{"compound": "hexagonal CrN", "space_group": "P6̄m2, #187", "system": "(112̄0) face, 5.3 Å thick film", "method": "PBEsol", "remark": "doubtful", "electron work function [eV]": 4.6}
{"compound": "rhombohedral CGePbSi", "space_group": "R3m, #160", "system": "(112̄0) face, 7.6 Å thick film", "method": "LDA", "electron work function [eV]": 4.4}
{"compound": "tetragonal FeO", "space_group": "P4₂/mmc, #131", "system": "(101) face, 7.4 Å thick film", "method": "PBE", "remark": "not the ground state", "electron work function [eV]": 4.6, "observed": "FeO (NaCl type, Fm-3m): work function 3.85 eV"}
{"compound": "GaSb", "system": "(100) film, about 11 Å thick", "method": "rev-vdW-DF2", "electron work function [eV]": 4.5}
{"compound": "orthorhombic CoFe₃Ni₂", "space_group": "Pmmm, #47", "system": "(110) face, 4.1 Å thick film", "method": "PBE", "electron work function [eV]": 4.7}
{"compound": "CrSi2-type Ge₂Ta", "system": "(0001) face, 11.2 Å thick film", "method": "r2SCAN", "electron work function [eV]": 4.4}
{"compound": "Ni", "space_group": "Fm-3m", "system": "(111) surface, 6.0 Å film", "method": "PBEsol", "electron work function [eV]": 5.2, "observed": "work function 5.2 eV ((111) face)"}
{"compound": "rhombohedral C₂ScTa", "space_group": "R3̄m, #166", "system": "(112̄0) face, 4.8 Å thick film", "method": "PBE", "electron work function [eV]": 3.9}
{"compound": "tetragonal AlCoCuTi", "space_group": "P4mm, #99", "system": "(110) face, 9.9 Å thick film", "method": "PBE", "electron work function [eV]": 4.3}
{"compound": "V", "space_group": "Im-3m", "system": "(110) surface, 12.6 Å film", "method": "vdW-DF-C09", "electron work function [eV]": 4.5, "observed": "V (Im-3m): work function 4.3 eV (bulk)"}
{"compound": "face-centered cubic Zr", "system": "(001) face, 4.5 Å thick film", "method": "LDA", "electron work function [eV]": 4.3, "observed": "Zr (hcp, P63/mmc): work function 4.1 eV (298.15 K)"}
{"compound": "monoclinic ordered Zr₀.₅Ti₀.₅Se₂", "space_group": "P2/m, #10", "system": "2D sheet, 2-layer stack", "method": "vdW-DF-C09", "remark": "doubtful", "electron work function [eV]": 5.4}